Calculated properties

At the scalar-relativistic r2SCAN level, the C + Nb system (two neutral atoms in free space) (lowest electronic state found, spin-unrestricted) (remark: spin-contaminated, so the true ground state's may differ) shows a 2M_S at R = 1 Å of 1 and a 2M_S at R = 1.5 Å of 1.
At the scalar-relativistic ωB97M-V level, the Sc + Re system (two neutral atoms in free space) (lowest electronic state found, spin-unrestricted) (remark: unlike r2SCAN's) shows a 2M_S at R = 0.3 Å of 0.00.
At the scalar-relativistic r2SCAN level, the Ge + Nb system (two neutral atoms in free space) (lowest electronic state found, spin-unrestricted) (remark: spin-contaminated, so the true ground state's may differ) shows a 2M_S at R = 2.2 Å of 3.
According to scalar-relativistic r2SCAN, the Mg + Cl system (two neutral atoms in free space) (lowest electronic state found, spin-unrestricted) has a 2M_S at R = 0.9 Å of 1, a 2M_S at R = 1 Å of 1, a 2M_S at R = 1.1 Å of 1, a 2M_S at R = 1.2 Å of 1, a 2M_S at R = 1.3 Å of 1 and a 2M_S at R = 1.4 Å of 1.
At the scalar-relativistic r2SCAN level, the H + Ru system (two neutral atoms in free space) (lowest electronic state found, spin-unrestricted) shows a 2M_S at R = 1.2 Å of 3 and a 2M_S at R = 1.3 Å of 3.
According to scalar-relativistic Hartree-Fock, the Be + Ba system (two neutral atoms in free space) (lowest electronic state found, spin-unrestricted) (remark: unlike r2SCAN's) has a 2M_S at R = 0.2 Å of 2, a 2M_S at R = 0.25 Å of 2, a 2M_S at R = 0.5 Å of 4, a 2M_S at R = 0.7 Å of 4 and a 2M_S at R = 2.6 Å of 0.00.
At the scalar-relativistic r2SCAN level, the Mg + Sc system (two neutral atoms in free space) (lowest electronic state found, spin-unrestricted) shows a 2M_S at R = 0.45 Å of 1, a 2M_S at R = 0.5 Å of 1, a 2M_S at R = 0.6 Å of 1, a 2M_S at R = 0.7 Å of 1, a 2M_S at R = 0.8 Å of 1 and a 2M_S at R = 0.9 Å of 3.
At the scalar-relativistic Hartree-Fock level, the Sr + Nb system (two neutral atoms in free space) (lowest electronic state found, spin-unrestricted) (remark: unlike r2SCAN's) shows a 2M_S at R = 1.1 Å of 3, a 2M_S at R = 1.5 Å of 5, a 2M_S at R = 1.6 Å of 5 and a 2M_S at R = 1.8 Å of 5.
At the scalar-relativistic MP2 level, the Si + Kr system (two neutral atoms in free space) (lowest electronic state found, spin-unrestricted) (remark: unlike r2SCAN's) shows a 2M_S at R = 0.6 Å of 2 and a 2M_S at R = 0.7 Å of 2.
At the scalar-relativistic r2SCAN level, the Ga + Pb system (two neutral atoms in free space) (lowest electronic state found, spin-unrestricted) shows a 2M_S at R = 0.9 Å of 1, a 2M_S at R = 1 Å of 1, a 2M_S at R = 1.1 Å of 1, a 2M_S at R = 1.2 Å of 1, a 2M_S at R = 1.3 Å of 1 and a 2M_S at R = 1.4 Å of 1.
According to scalar-relativistic CCSD(T), the Ti + Xe system (two neutral atoms in free space) (lowest electronic state found, spin-unrestricted) (remark: unlike r2SCAN's) has a 2M_S at R = 1.5 Å of 2, a 2M_S at R = 1.8 Å of 2, a 2M_S at R = 2.2 Å of 2, a 2M_S at R = 2.4 Å of 2, a 2M_S at R = 2.6 Å of 2 and a 2M_S at R = 2.8 Å of 2.
At the scalar-relativistic r2SCAN level, the Si + Pd system (two neutral atoms in free space) (lowest electronic state found, spin-unrestricted) shows a 2M_S at R = 1.8 Å of 0.00 and a 2M_S at R = 2 Å of 0.00.